DFT results

crystal & symmetry & case & method & result & experiment \\
\hline
hexagonal close-packed Al(10-10) slab & - & 4.9 Å film & EAM (force field) & surface energy 0.66 J m⁻² & Al (Fm-3m): mean surface energy 1.1 J/m² (300 K, approximate) \\
Ge3N4 & I-43d, No. 220 & - & PBEsol & calculated density 5.766 g cm⁻³; ⟨dNN⟩ 1.848 Å; cell parameter a 6.808 Å; average distance between Ge and its 4 nearest neighbours 1.848 Å & Ge3N4 (hexagonal): density 5.25 g/cm³ (powder, 298 K) \\